First-principles data

crystal & system & method & remark & result \\
\hline
single gas-phase pair of neutral As and Bi atoms & lowest-energy electronic solution found, classical scattering integral over the repulsive part of the pair potential, energy as ECM & scalar-relativistic Hartree-Fock & not checked against measurements & diffusion cross section at 100 eV 5.22 Å²; diffusion cross section at 300 eV 3.35 Å²; diffusion cross section at 1000 eV 1.91 Å²; diffusion cross section at 3000 eV 1.04 Å² \\
single gas-phase pair of neutral Sc and Au atoms & lowest-energy electronic solution found, classical scattering integral over the repulsive part of the pair potential, energy as ECM & scalar-relativistic MP2 & not checked against measurements & diffusion cross section at 100 eV 4.34 Å² \\
single gas-phase pair of neutral Cl and Ni atoms & lowest-energy electronic solution found, classical scattering integral over the repulsive part of the pair potential, energy as ECM & scalar-relativistic r2SCAN & not checked against measurements & diffusion cross section at 100 eV 2.91 Å²; diffusion cross section at 300 eV 1.77 Å²; diffusion cross section at 1000 eV 0.946 Å²; diffusion cross section at 3000 eV 0.449 Å² \\
an isolated pair of neutral Cr and Pd atoms & lowest electronic state found, classical scattering by the repulsive part of the potential, by centre-of-mass energy & scalar-relativistic ωB97M-V & not checked against measurements & diffusion cross section at 100 eV 3.84 Å²; diffusion cross section at 300 eV 2.43 Å²; diffusion cross section at 1000 eV 1.37 Å²; diffusion cross section at 3000 eV 0.724 Å² \\
an isolated pair of neutral K and Ni atoms & lowest electronic state found, classical scattering by the repulsive part of the potential, by centre-of-mass energy & scalar-relativistic PBE0 & not checked against measurements & diffusion cross section at 100 eV 3.02 Å²; diffusion cross section at 300 eV 1.82 Å²; diffusion cross section at 1000 eV 0.986 Å²; diffusion cross section at 3000 eV 0.480 Å² \\
single gas-phase pair of neutral V and Zr atoms & lowest-energy electronic solution found, classical scattering integral over the repulsive part of the pair potential, energy as ECM & scalar-relativistic MP2 & not checked against measurements; less sure, as one determinant describes the pair poorly; far from CCSD(T), as second order isn't enough & diffusion cross section at 100 eV 3.67 Å²; diffusion cross section at 300 eV 2.38 Å²; diffusion cross section at 1000 eV 1.32 Å²; diffusion cross section at 3000 eV 0.660 Å² \\
single gas-phase pair of neutral Fe and In atoms & lowest-energy electronic solution found, classical scattering integral over the repulsive part of the pair potential, energy as ECM & scalar-relativistic MP2 & not checked against measurements; less sure, as one determinant describes the pair poorly; far from CCSD(T), as second order isn't enough & diffusion cross section at 100 eV 4.39 Å²; diffusion cross section at 300 eV 2.71 Å² \\
single gas-phase pair of neutral Mg and Mn atoms & lowest-energy electronic solution found, classical scattering integral over the repulsive part of the pair potential, energy as ECM & scalar-relativistic r2SCAN & not checked against measurements & diffusion cross section at 100 eV 2.95 Å²; diffusion cross section at 300 eV 1.64 Å²; diffusion cross section at 1000 eV 0.744 Å²; diffusion cross section at 3000 eV 0.340 Å² \\
single gas-phase pair of neutral S and Pt atoms & lowest-energy electronic solution found, classical scattering integral over the repulsive part of the pair potential, energy as ECM & scalar-relativistic ωB97M-V & not checked against measurements & diffusion cross section at 100 eV 3.97 Å²; diffusion cross section at 300 eV 2.56 Å²; diffusion cross section at 1000 eV 1.39 Å²; diffusion cross section at 3000 eV 0.712 Å² \\
single gas-phase pair of neutral He and Be atoms & lowest-energy electronic solution found, classical scattering integral over the repulsive part of the pair potential, energy as ECM & scalar-relativistic MP2 & not checked against measurements & diffusion cross section at 100 eV 0.546 Å²; diffusion cross section at 300 eV 0.188 Å²; diffusion cross section at 1000 eV 0.0422 Å² \\
single gas-phase pair of neutral Xe and Ba atoms & lowest-energy electronic solution found, classical scattering integral over the repulsive part of the pair potential, energy as ECM & scalar-relativistic LDA & not checked against measurements & diffusion cross section at 100 eV 6.98 Å²; diffusion cross section at 300 eV 4.14 Å²; diffusion cross section at 1000 eV 2.20 Å²; diffusion cross section at 3000 eV 1.15 Å² \\
single gas-phase pair of neutral N and Co atoms & lowest-energy electronic solution found, classical scattering integral over the repulsive part of the pair potential, energy as ECM & scalar-relativistic ωB97M-V & not checked against measurements & diffusion cross section at 100 eV 1.83 Å²; diffusion cross section at 300 eV 1.10 Å²; diffusion cross section at 1000 eV 0.550 Å²; diffusion cross section at 3000 eV 0.231 Å² \\